Computed values

monoclinic Ga2O3, interstitial Cl | r2SCAN | minimum Cl–O interatomic distance in charge state +3 1.53 Å | minimum Cl–O interatomic distance in charge state +2 1.59 Å
O vacancy with added NH near the interface of SiO2 on the polar faces of 4H-SiC, 0.7 Å deep in amorphous SiO2 measured from interface 2, SiO2 on the (000-1) C face of 4H-SiC | HISS (remark: one site in one model; the same calculation in HSE06 missed its lab check) | +1/0 trap level above the valence band edge of 4H-SiC 0.54 eV
amorphous Ga-Zn oxide (Ga:Zn = 1:5), Ga atom (bonded to 4 O at 1.79 to 1.88 Å) (the higher in coupling of 2 such), defect-free, quenched sample 5 | r2SCAN (remark: such values missed their lab check; a learned potential made the glass) | C_Q (e²qQ/h) of ⁷¹Ga 16.3 MHz | η_Q 0.74
GaN in the NaCl (B1) structure containing 25% calcium and 12.5% niobium on the metal sites, unstressed, disorder represented by a single Ga30Ca12Nb6N48 quasirandom cell | HSE06 on r2SCAN+rVV10 geometries (remark: not checked against measurements) | valence-band maximum relative to that of the wurtzite phase, aligned at the anions -0.34 eV | CBO with respect to the wurtzite phase (anion-aligned, positive if higher than in wurtzite) 0.06 eV
chlorine incorporated in place of oxygen in an amorphous oxide of In, Ga and Zn in the atomic ratio 1:4:1, averaged over sites | HISS (remark: a learned potential made the glass; not checked against measurements; a lower hop is often missed; one hop doesn't show how mobile it is) | smallest single-hop migration energy barrier for Cl at charge +1 1.91 eV
hydroxylated ZnO(10-10) surface of wurtzite with 3.0 terminal OH, 3.0 bridging OH and 3.0 H2O molecules per nm², F atom (in C5HF6O2; bonded to C; one of 6 alike) of reacted hexafluoroacetylacetone (enol) (split into C5HF6O2 (on Zn) and H (on O)), 0.75 nm⁻² coverage | r2SCAN+rVV10 (remark: other products may be lower) | r(F-C) 1.35 Å | vertical offset Δz from the highest non-H atom of the pre-adsorption surface 2.8 Å
non-crystalline Ti36Al54N10, liquid-quenched | r2SCAN on PBEsol geometries (remark: a learned potential made the glass) | g(E_F) 0.56 states/(eV atom)
(101)-oriented alpha-cristobalite SiO2 with 4.9 Q3 Si-OH surface sites per nm², band of the O-H stretch of weakly hydrogen-bonded OH bonded to Si (the lower in wavenumber of 2 such; 3 modes per cell) at the reacting site before the step O-SiMe3* + WF6 → O-WF5* + SiMe3F (earlier: SiMe3(NMe2) binds at O-H and loses NMe2 as HNMe2), cell covering 1.6 square nanometres | rev-vdW-DF2 (remark: not checked against measurements) | out-of-plane IR intensity per cell 44 km/mol
a-InGaZnO (In:Ga:Zn = 4:1:1), O atom (bonded to 2 In and 1 Ga; to 3 In and 1 Ga without the defect; 2.44 Å from the defect) at an O vacancy (charge 0; the missing O was bonded to 2 In, 1 Ga and 1 Zn; nearest metals Zn at 1.7 Å, Ga at 2.0 Å, In at 2.4 Å, In at 2.6 Å and Ga at 3.2 Å) | LAK on r2SCAN geometries (remark: such values missed their lab check; a learned potential made the glass; the sign means little, as η is near 1) | C_Q (e²qQ/h) of ¹⁷O -3.20 MHz
RuSi (space group Pm-3m, no. 221), He hopping between interstitial positions, in a 1 bar helium atmosphere, treated as a dilute solid solution with no compound phases | PBEsol + harmonic transition-state theory on rescaled r2SCAN geometries and vibrations (remark: not checked against measurements; the barrier differs much at the rougher settings that chose the path) | log10 permeability in atoms/(m·s) at 100 °C -70.5 | log10 permeability in atoms/(m·s) at 400 °C -31.7 | log10 permeability in atoms/(m·s) at 800 °C -13.7
zinc-blende AsGa (space group F-43m, no. 216), interstitial Ir, charge +2, spin 1/2, about Cs symmetry, nucleus: Ir with 4 As at 2.42 to 2.46 Å and 1 Ga at 2.43 Å, part of the defect and with the most spin | PBEsol on HSE06 geometries (remark: transition-metal guests' couplings missed their lab check; much of the isotropic part may be the PAW potential's error; the PAW potential made test molecules' isotropic parts too large; the orbital term is left out, and may be large; the isotropic part lacks core polarization) | isotropic ¹⁹³Ir hyperfine coupling a -9.98 MHz
O_i near the a-Al2O3/a-InGa3Zn2O8 interface, in a-InGa3Zn2O8 2.2 Å from interface 1, nearest neighbours 1 Al + 1 In + 1 Zn when q = +2, 2 Al + 1 Ga + 1 Zn when q = -2 | HSE06 (remark: one site in one model; the defect moves or rebonds away from this site) | total spin magnetization in charge state +1 1 μ_B | distance from the O atom to its nearest bonded neighbor, Al, in the +1 charge state 1.768 Å | IAO charge on the oxygen atom (q = +1) -1.03 e | Hirshfeld spin population of the most spin-polarized atom, O, charge state +1 0.50 μ_B
CSi (space group P63mc, no. 186), PKA on the C sublattice, 4H stacking, struck atom on one of the non-equivalent sites with 4 Si first neighbours, 0 K cell of 192 atoms, knock-on direction [0.45 0.55 -1 0.12], tilted 26° from the vector to a bonded neighbour, C atom 3.0 Å ahead along the recoil line and 0.8 Å off it, individual trajectory with 51.4 eV initial kinetic energy | r2SCAN molecular dynamics | recoil atom kinetic energy after 271.04 fs 0.23 eV
wurtzite GaN, Hg incorporated on the Ga sublattice, charge +1, spin 1, about Cs symmetry, nucleus: Ga with 4 N at 1.93 to 1.96 Å, 3.92 Å from the atom with the most spin, mean of 2 alike | DD-PBE0 on HSE06 geometries (remark: the isotropic part lacks core polarization) | ⁶⁹Ga isotropic hyperfine coupling -18.0 MHz | Ga-69 dipolar hyperfine constant A_dip (A∥ = A_iso + 2A_dip) 1.22 MHz
B1 MgO, Ni incorporated on the Mg sublattice, charge +2, atom: O with 1 Ni at 1.93 Å and 5 Mg at 2.12 to 2.35 Å, 1.9 Å from the defect | PBEsol ΔSCF on r2SCAN geometries (remark: such values missed their lab check; less sure, as charge may have moved towards the hole) | O 1s core-level shift (CLS) referenced to the ideal bulk crystal 1.07 eV
InGaZnO4 (space group P2/m), Tc on Ga's site, Ga and Zn ordered in rows, charge 0, spin 2, about Cs symmetry, nucleus: Ga with 5 O at 1.91 to 2.02 Å, 3.15 Å from the atom with the most spin | HSE06 (remark: the isotropic part lacks core polarization) | gallium-69 hyperfine parameter along the principal axis of weakest coupling 22.7 MHz | middle principal value of A(⁶⁹Ga) by magnitude 22.7 MHz | ⁶⁹Ga principal hyperfine coupling constant (largest in magnitude) 25.5 MHz
bare Ta(110) surface, ordered monolayer of the thiol C11H24S (R-SH → RS* + ½ H2, R = undecyl), 1-molecule cell, 4.35 molecules/nm² | r2SCAN+rVV10 on rev-vdW-DF2 geometries (remark: this kind of calculation missed its lab check; such changes were mostly too negative) | work-function modification Δϕ due to the coating -2.53 eV
rutile SnO2 (space group P42/mnm), Co on Sn's site, charge -1, spin 2, about D2h symmetry, nucleus: Sn with 6 O at 2.03 to 2.09 Å, 3.68 Å from the atom with the most spin, mean of 4 alike | DD-PBE0 on HSE06 geometries (remark: the isotropic part lacks core polarization) | a_iso(¹¹⁹Sn) -2.30 MHz | anisotropic ¹¹⁹Sn hyperfine coupling constant b (A∥ = a + 2b) -1.05 MHz
TiO2(101) (anatase, clean surface), ordered monolayer of the carboxylic acid C12H24O3 (R-COOH → RCOO* + H*, R = 11-hydroxyundecyl, H* on a surface anion), 2-molecule cell, 5.17 molecules/nm² | rev-vdW-DF2 (remark: this kind of calculation missed its lab check) | monolayer thickness (top atom of the uncoated surface to top atom of the molecules, excluding H) 15.5 Å
α-quartz GeO2 (space group P3121), vacancy of Ge next to a vacancy of O, charge +1, spin 1/2, about C1 symmetry, nucleus: Ge with 4 O at 1.74 to 1.77 Å, 1.77 Å from the atom with the most spin | DD-PBE0 on HSE06 geometries | ⁷³Ge quadrupolar coupling constant 8.74 MHz | site spin magnetisation (Voronoi-cell integration) -0.006 electrons
SiO2 on Si(001) (model 2), O atom (bonded to 2 Si at 1.61 Å with an angle of 128°; 2.3 Å from the defect's centre; 0.1 Å into the amorphous SiO2 from the interface) at a regular Si-Si bond with added Cl (charge 0; spin moment 1 μB; 1.0 Å into the Si from the interface) in a stack | HSE06 (remark: one small model of the interface; the named bond stays whole, and another breaks) | ground-state O partial charge from intrinsic atomic orbitals -0.92 e
atomic Cl adsorbed on Si-terminated tetragonal MoSi2(112) precovered with 2.4 (CH3)3CN per nm², 1.65 nm² cell | rev-vdW-DF2 (remark: this method missed its lab check on clean surfaces) | chemisorption or physisorption energy (negative if bound) -3.74 eV
single Mn adatom on hydroxylated monoclinic HfO2(-111), with 2.3 terminal OH and 2.3 bridging OH per nm², unreacted with the surface | rev-vdW-DF2 (remark: the same calculation in r2SCAN+rVV10 missed its lab check) | E_bind vs. free atom (> 0 if bound) 1.08 eV
Mo (space group Im-3m, no. 229), Os diffusing by the vacancy mechanism, Mo-site substitutional–vacancy pair, vacancy also on the Mo site | r2SCAN (remark: this method missed its lab check on differences between solutes) | diffusion activation energy at the equilibrium vacancy concentration 4.12 eV | activation energy for diffusion with a frozen-in vacancy concentration 1.01 eV
BN (space group P63/mmc, no. 194), layered hexagonal, shear on the (0001) plane toward [2-1-10], all other stress components held at zero | rev-vdW-DF2 (remark: not checked against measurements) | engineering shear strain γ at the ideal shear strength 10.5 %
bare α-Al2O3(0001), Si atom (bonded to 2 F, and to O of the surface) of intact adsorbed SiF2, coverage 0.73 per nm² | HSE06 ΔSCF on r2SCAN+rVV10 geometries (remark: not checked against measurements; partly dissociated, with a bond stretched by over 18%; at best metastable, as a reacted form is lower) | ΔE_B(Si 2p3/2) relative to Si bound to 2 F in SiF2(g) -2.77 eV
adsorbed H atom on the Al-terminated (100) surface of RuAl carrying 9.3 preadsorbed Al per nm², 1.07 nm² of surface per periodic cell | optB88-vdW//rev-vdW-DF2 (remark: the same calculation in rev-vdW-DF2 missed its lab check on clean surfaces; the clean surface was searched harder than the layer) | change in adsorption energy relative to the clean surface (positive = weaker binding) 0.22 eV
zircon-type HfO4Si, complex formed by B incorporated on the Si sublattice and interstitial H, charge -1, spin 1/2, about C1 symmetry, nucleus: O with 1 Si at 1.65 Å and 2 Hf at 2.08 to 2.26 Å, 2.79 Å from the atom with the most spin | r2SCAN on HSE06 geometries (remark: this charge is never the stable one) | ¹⁷O quadrupole coupling constant 2.82 MHz | site spin magnetisation (Voronoi-cell integration) 0.052 electrons
monoclinic ZrO2 (space group P21/c), C on O's site next to Ge on Zr's site, in its lowest form at each charge | DD-r2SCAN (remark: not checked against measurements) | (4+/2+) level relative to the valence band maximum 2.93 eV | pressure coefficient of ε(+4/+2) − E_V 9 meV/GPa | ∂(E_CBM − ε(+4/+2))/∂P -7 meV/GPa
pseudomorphic Ge on Si(001), Si atom (bonded to 1 H at 1.65 Å, 2 Si at 2.33 Å and 2 Ge at 2.37 to 2.57 Å; bonded to the added H; 1.0 Å into the Si from the interface) at interstitial H (charge -1; 1.9 Å into the Si from the interface) in a stack | HSE06 ΔSCF (remark: atoms' shifts narrowly missed their lab check; one small model of the interface; the frozen core made Si's shifts 12% too large in test molecules) | Si 2p core-level shift relative to the same atom in the defect-free structure -0.41 eV
calcium grain-boundary diffusion along the CSL Σ5 (210)[001] symmetric tilt boundary in face-centred cubic rhodium | RPBE (remark: the same calculation in r2SCAN missed its lab check) | energy barrier for migration along [001] of the pair formed by Ca on a Rh site and a Rh vacancy 2.64 eV | energy barrier for migration along [1-20] of the pair formed by Ca on a Rh site and a Rh vacancy 3.01 eV
a-InGaZnO (In:Ga:Zn = 10:1:1), Zn atom (neighbours O at 1.93, 1.97, 2.01 and 2.02 Å; nearest metal In at 3.07 Å; 2.23 Å from the defect) at an O vacancy (charge +2; the missing O was bonded to 2 In and 1 Zn; nearest metals Zn at 2.2 Å, In at 2.3 Å, In at 2.9 Å, Ga at 3.0 Å and In at 3.6 Å) | LAK ΔSCF on r2SCAN geometries (remark: not checked against measurements; a learned potential made the glass; without the cell's charged background, about 0.2 eV higher per unit of positive charge) | Zn 2p chemical shift in binding energy, referenced to the average of all Zn sites in the defect-free film 0.05 eV